Simulation summary

* amorphous Al2O3 with 7.2 OH per nm², carrying the product of Mo(C6H6)2 → Mo(C6H6)* + C6H6, reaction Mo(C6H6)* + H2 → Mo(H2)* + C6H6 (with the co-reactant's H-H bond parted), 1.11 nm² cell, gas at 10 Pa: transition-state theory on r2SCAN+rVV10 (remark: not checked against measurements; a higher saddle may lie on the way; a lower path may exist; a spin crossing wasn't calculated; an upper limit; its electronic state is in doubt; one patch of a glass that a learned potential made; the adsorbed product is no minimum; the precursor's own reaction is doubtful; the products lie above the transition state; the slab has a lower form) log10 of the reverse rate constant in s⁻¹ at 250 °C 11.1
* 4H-SiC, Zr dopant on a C site (Zr_{C}), 2a site, CN = 4 (Si), d_avg = 1.89 Å: r2SCAN closest zirconium–carbon distance, charge state +1 2.33 Å, off-center distance of the Zr dopant, charge state +1 0.96 Å, closest zirconium–silicon distance, charge state 0 2.30 Å, off-center distance of the Zr dopant, charge state 0 0.96 Å, closest zirconium–carbon distance, charge state -1 2.30 Å, off-center distance of the Zr dopant, charge state -1 0.98 Å
* baddeleyite-type HfO2, Cd dopant on a Hf site (Cd_{Hf}): HSE06 (remark: the host's gap may be too narrow) ε(2+/1+) − E_v 0.45 eV, E_c − ε(2+/1+) 5.23 eV, ε(1+/0) − E_v 0.72 eV, E_c − ε(1+/0) 4.97 eV, ε(0/2-) − E_v 1.21 eV, E_c − ε(0/2-) 4.48 eV
* H2O adsorbed on the Rh(111) surface: optB88-vdW//rev-vdW-DF2 (remark: the same calculation in rev-vdW-DF2 missed its lab check on binding energies) ΔG_ads (harmonic approximation, 200 °C, 10 Pa) 0.53 eV, ΔG_ads (harmonic approximation, 300 °C, 10 Pa) 0.74 eV, ΔG_ads (harmonic approximation, 400 °C, 10 Pa) 0.94 eV